DFT results

## adsorbate-free amorphous InGaZnO$_{4}$, reaction ZrCl4 → ZrCl3* + Cl* (dissociative adsorption), cell area 1.16 nm²
transition-state theory on r2SCAN+rVV10 results
remark: this method missed its lab check on barriers; one patch of a glass that a learned potential made
base-10 logarithm of the forward reaction rate constant (s⁻¹) from the adsorbed complex at 100 °C: 6.2
base-10 logarithm of the forward reaction rate constant (s⁻¹) from the adsorbed complex at 200 °C: 7.4
base-10 logarithm of the forward reaction rate constant (s⁻¹) from the adsorbed complex at 300 °C: 8.3
base-10 logarithm of the forward reaction rate constant (s⁻¹) from the adsorbed complex at 400 °C: 8.8

## bare β-Ga$_{2}$O$_{3}$ (010) surface, surface Ga atom (bonded to 3 O, and to C of the adsorbate; 0.1 Å above the adsorbate-free surface's top heavy atom) beside reacted GaEt3 (split into C4H10Ga (on O) and C2H5 (on Ga)), coverage = 0.73/nm2
r2SCAN ΔSCF on r2SCAN+rVV10 geometries results
remark: its lab check passed, but had no case like this; the surface is metastable, as it has a lower form; its calibration, in a metal, may not carry over; other products may be lower
Ga 2p3/2 core-level binding energy (CLBE, from the surface's pre-adsorption vacuum level, aligned to one measured peak): 1122.64 eV

## oxygen vacancy with incorporated hydrogen near the interface between amorphous ZrO$_{2}$ and the amorphous Al$_{2}$O$_{3}$ beneath it, 0.1 Å into the a-Al$_{2}$O$_{3}$ from interface 1
r2SCAN results
remark: one site in one model; the glass itself may hold the carrier; the defect moves or rebonds away from this site; includes a wider rearrangement of the stack; the same calculation in HSE06 missed its lab check
(+1/0) charge transition level above the VBM of amorphous ZrO$_{2}$: 3.48 eV

## Ca-doped, O-deficient Pca2_1 HfO$_{2}$ with Ca on 3.12% of cation sites and O vacancies on 1.56% (charge-compensating) plus 1.56% (uncompensated) of the O sites, stress-free, Hf$_{31}$CaO$_{62}$ SQS supercell, one configuration
PBEsol results
remark: not checked against measurements
⟨ε^S⟩, static relative permittivity: 22.3
average high-frequency dielectric constant ε$_{∞}$: 5.26
long-axis (a) static dielectric constant, strain-clamped: 19.9
strain-clamped static dielectric constant ε$_{bb}$: 24.2
clamped static relative permittivity along the polar axis c: 23.0

## adatom of Al on free-standing puckered monolayer SnS
r2SCAN+rVV10 + spin-orbit coupling results
remark: one charge is never the lowest in HSE06 (negative U); such values missed their lab check
trap level E$_{t}$ − E$_{v}$ (+/0): 1.31 eV
trap depth E$_{c}$ − E$_{t}$ (+/0): 0.47 eV
charge-state transition energy E(+1/0) on the absolute vacuum scale: -3.65 eV
trap level E$_{t}$ − E$_{v}$ (0/-): 1.40 eV
trap depth E$_{c}$ − E$_{t}$ (0/-): 0.39 eV
charge-state transition energy E(0/-1) on the absolute vacuum scale: -3.56 eV

## hydroxylated α-Al$_{2}$O$_{3}$(0001) surface with 15.3 bridging OH groups per nm², O atom (in C6H14AlO2; bonded to C and Al; accepting an H bond from O; one of 2 alike) of the adsorbed product of the step O-H* + Al(OiPr)3 → O-Al(OiPr)2* + iPrOH, coverage = 0.73/nm2
PBEsol ΔSCF on r2SCAN+rVV10 geometries results
remark: not checked against measurements; the product may have lower forms
core-level O 1s binding-energy shift (relative to O bonded to C and Al in gaseous Al(OiPr)3): -2.11 eV

## hydroxylated ($\bar{1}$11) surface of monoclinic ZrO$_{2}$ with 4.5 bridging OH groups per nm², band of the O-H stretch of OH bonded to Hf and two Zr (one mode per cell) at the reacting site after the step O-HfCl3* + H2O → O-HfCl2(OH)* + HCl (earlier: HfCl4 binds at O-H and loses Cl as HCl), 1.3 nm² surface cell
r2SCAN+rVV10 results
remark: not checked against measurements; the product may have lower forms
per-cell infrared absorption intensity for light polarized normal to the surface: 9.0 km/mol

## cubic Sc$_{2}$O$_{3}$ (Ia$\bar{3}$), complex of Zr replacing Sc and Al replacing Sc, lowest-energy configuration for each charge state
r2SCAN results
remark: the supercell may bias an open shell's anisotropy; not checked against measurements
algebraically smallest eigenvalue of P$_{ij}$, the elastic dipole tensor, in the 0 charge state (positive if the crystal expands): -6.6 eV
P$_{2}$ (q = 0), elastic dipole tensor eigenvalue with P$_{1}$ ≤ P$_{2}$ ≤ P$_{3}$ (positive for expansion): -5.8 eV
largest principal value of the elastic dipole tensor in charge state 0 (positive for lattice expansion): -4.7 eV

## (110)-oriented GaSb with a clean surface, etch step (*Sb)2GaF → the surface without it + GaF(g) (GaF leaving; once the site has reacted with 1 HF), 1.58 nm² supercell
r2SCAN+rVV10 results
remark: not checked against measurements
overall reaction energy to the desorbed products: 1.70 eV
energy of the desorbed gaseous product relative to its adsorbed state: 1.07 eV

## GaAs (F$\bar{4}$3m), F interstitial at the As-core Lomer dislocation, Burgers vector 1/2⟨110⟩, line along ⟨110⟩, glide plane (001), core structure: 5/7 ring, one defect per 16.0 Å of line
r2SCAN results
remark: the crystal between the cell's cores is strongly sheared
d$_{min}$(F–X) in bulk, X = any neighboring atom, charge state -1: 2.30 Å
Lowdin charge of F, bulk defect in charge state -1: -0.52 e

## bare wurtzite ZnO(10-10), C atom (in C2H5; bonded to 2 H and C, and to Zn of the surface) of the adsorbed product of the step ZnEt2 → ZnEt* + Et*, coverage 0.75 per nm²
PBEsol ΔSCF on r2SCAN+rVV10 geometries results
remark: its lab check passed, but had no case like this; the product may have lower forms
C 1s core-level binding energy (CLBE, from the surface's pre-adsorption vacuum level, aligned to one measured peak): 288.35 eV

## reaction Ni(CH3N(CH3)CH2C(CH3)O)(dmap)* → Ni(dmap)* + CH3N(CH3)CH2C(CH3)O* on Ni-terminated δ-Ni2Si(100) (axes b < a < c), dmap: 1-dimethylamino-2-propoxide
rev-vdW-DF2 results
length of the breaking Ni-N bond in the transition state: 3.03 Å
magnitude of the imaginary vibrational wavenumber at the saddle point, slab kept rigid: 21 cm^-1
q$_{ads}$(TS), net Bader charge: -0.89 e

## Ti5Si3 (P63/mcm), Os migration by the interstitial mechanism
RPBE on r2SCAN geometries results
remark: not checked against measurements; a lower, disordered structure isn't counted
E$_{m}$ along [001]: 0.07 eV
barrier to long-range 3D migration: 2.70 eV
formation energy of the highest transition state for Os migration, referenced to bulk Os: 1.86 eV

## the reaction MoO2* → MoO* + O* on Si-terminated Mo3Si(110) precovered with 14.8 Si per nm², 1.35 nm² cell
rev-vdW-DF2 results
remark: this method puts whole depositions too far uphill; the surface itself rearranges; a ligand has nearly left the adsorbed molecule; an adsorbed state may be short-lived; the layer has a lower arrangement that the search missed
reaction energy for separately adsorbed reactants and products: -1.09 eV

## IrAl$_{3}$ (P6$_{3}$/mmc), Na$_{3}$As structure, under uniaxial tensile stress along [2$\bar{1}$$\bar{1}$0]
r2SCAN results
remark: past the first instability in r2SCAN
ΔV/V$_{0}$ at 20% tensile strain: 12.0 %
ΔV/V$_{0}$ at 22.5% tensile strain: 13.6 %
ΔV/V$_{0}$ at 25% tensile strain: 15.3 %
ΔV/V$_{0}$ at 27.5% tensile strain: 16.9 %

## In-Ga-O in the amorphous phase (In:Ga at. ratio 3:1), In atom (neighbours O at 2.04, 2.15, 2.17, 2.21 and 2.27 Å; nearest metal Ga at 2.97 Å; 2.4 Å from the defect) at an O vacancy (charge +2; the missing O was bonded to 2 In and 1 Ga; nearest metals In at 2.3 Å, Ga at 2.3 Å, In at 2.4 Å, Ga at 3.2 Å and In at 3.4 Å)
HSE06 on r2SCAN geometries results
remark: such values missed their lab check, which had only other elements; a learned potential made the glass; includes a lasting rearrangement of the glass
¹¹⁵In NQCC (C_Q): 366 MHz
electric-field-gradient (EFG) asymmetry η: 0.57